DFT results

With MACE-MPA-0 (machine-learned potential), we obtain for NbP<sub>2</sub> in C2/m a formation energy of -0.70 eV per atom.

With PET-OMAD-S (machine-learned potential), we obtain for HfTiN2 in C2/m a formation energy of -1.93 eV per atom.

Calculations on AlAsGaSb in I2<sub>1</sub>2<sub>1</sub>2<sub>1</sub> with DFT (PBEsol) yield a formation energy of -0.23 eV per atom.

With DFT (PBE), we obtain for gamma-BrCu a formation energy of -0.31 eV per atom. Measurements on it find a formation enthalpy of -104.6 kJ/mol (sphalerite).

With SevenNet-0+D3(BJ) (machine-learned potential), we obtain for AlAs a formation energy of -0.43 eV per atom. As measured, AlAs (F-43m) has a formation enthalpy of -116.3 kJ/mol (cubic, 298 K).

Calculations on Ni<sub>3</sub>Tc in Pm-3m with DFT (PBEsol) yield a formation energy of 0.14 eV per atom.

Calculations on As<sub>3</sub>Cd<sub>2</sub>PSn<sub>2</sub> in C2 with DFT-LDA yield a formation energy of -0.06 eV per atom.

Calculations on ordered Sn<sub>0.5</sub>Ge<sub>0.5</sub>O<sub>2</sub> in P2/c with DFT (PBE) yield a formation energy of -1.59 eV per atom.

Calculations on orthorhombic LaScO3 in Pnma with DFT-LDA (remark: doubtful: it includes the strain energy of another functional's geometry) yield a formation energy of -3.87 eV per atom.

With WC, we obtain for InN<sub>3</sub>Sc<sub>2</sub> in P2<sub>1</sub>/m (remark: doubtful: it includes the strain energy of another functional's geometry) a formation energy of -1.29 eV per atom.

Calculations on Al<sub>2</sub>As<sub>3</sub>Ga<sub>2</sub>InSb<sub>2</sub> in Cm with r2SCAN meta-GGA (remark: doubtful: it includes the strain energy of another functional's geometry) yield a formation energy of -0.37 eV per atom.

Calculations on Co<sub>2</sub>IrNi<sub>4</sub>PtSi<sub>8</sub> in Cm with PW91 yield a formation energy of -0.53 eV per atom.

Calculations on Ge<sub>2</sub>NiPd in P2<sub>1</sub>/m with DFT (PBEsol) yield a formation energy of -0.43 eV per atom.

With SevenNet-l3i5+D3(BJ) (machine-learned potential), we obtain for Mg<sub>7</sub>S<sub>6</sub>SeTeZn in Cm a formation energy of -1.28 eV per atom.

Calculations on As<sub>2</sub>CaZn<sub>2</sub> in P-3m1 with PET-OMAD-S (machine-learned potential) yield a formation energy of -0.65 eV per atom.

With SevenNet-l3i5 (machine-learned potential), we obtain for AlGaLu<sub>6</sub>O<sub>12</sub> in R-3 a formation energy of -3.38 eV per atom.

Calculations on orthorhombic β-AlLiO<sub>2</sub> with SevenNet-l3i5 (machine-learned potential) yield a formation energy of -2.75 eV per atom. Experimentally, AlLiO2 (γ, P41212) has a formation enthalpy of -1188.7 kJ/mol (298.15 K, solution calorimetry).

Calculations on Rh<sub>4</sub>Ru<sub>3</sub> in C2/m with DFT-LDA (remark: doubtful: it includes the strain energy of another functional's geometry) yield a formation energy of 0.06 eV per atom.

Calculations on ScY in P-6m2 with PET-OMAD-S (machine-learned potential) yield a formation energy of 0.04 eV per atom.

With DFT (PBE), we obtain for IrO<sub>4</sub>Pt in P-42<sub>1</sub>m a formation energy of -0.62 eV per atom.

With DFT-LDA, we obtain for C<sub>2</sub>GeO<sub>8</sub>Si in P1 (remark: doubtful: it includes the strain energy of another functional's geometry) a formation energy of -1.81 eV per atom.

Calculations on ordered PbSe<sub>0.25</sub>Te<sub>0.75</sub> in P4/mmm with PET-OMat-S (machine-learned potential) yield a formation energy of -0.44 eV per atom.

Calculations on ordered Si<sub>1.5</sub>Ge<sub>0.5</sub>C in Imm2 with DFT-LDA (remark: doubtful: it includes the strain energy of another functional's geometry) yield a formation energy of 0.11 eV per atom.

With DFT-LDA, we obtain for MnBi2S2Te2 in R3m (remark: doubtful: it includes the strain energy of another functional's geometry) a formation energy of -0.23 eV per atom.

With DFT-LDA, we obtain for NbS<sub>2</sub>Se<sub>2</sub>W in Cm (remark: doubtful: it includes the strain energy of another functional's geometry) a formation energy of -0.91 eV per atom.

With MACE-MPA-0 (machine-learned potential), we obtain for BC<sub>2</sub>N in P222<sub>1</sub> a formation energy of -0.20 eV per atom.

Calculations on LiNbO3-type LiO<sub>3</sub>Ta with vdW-DF (remark: doubtful: it includes the strain energy of another functional's geometry) yield a formation energy of -2.93 eV per atom. Measurements on it find a formation enthalpy of -1419.2 kJ/mol, or -2.9418 eV/atom (hexagonal, 298 K).

Calculations on ordered Ga<sub>0.5</sub>Al<sub>0.5</sub>As in Cm with PET-OMat-S (machine-learned potential) yield a formation energy of -0.41 eV per atom.

Calculations on a sheet of As2Se3 in P21/c (1 layer) with DFT-LDA (remark: doubtful: it includes the strain energy of another functional's geometry) yield a formation energy of 0.03 eV per atom.

With PBE+D3, we obtain for Si2CO6 in C222 (remark: doubtful: it includes the strain energy of another functional's geometry) a formation energy of -2.10 eV per atom.

With DFT (PBE), we obtain for Ge<sub>2</sub>Si<sub>4</sub>Ti<sub>3</sub> in C222 a formation energy of -0.48 eV per atom.

With DFT (PBEsol), we obtain for Co<sub>3</sub>Ni<sub>2</sub>Ru in P3m1 a formation energy of 0.09 eV per atom.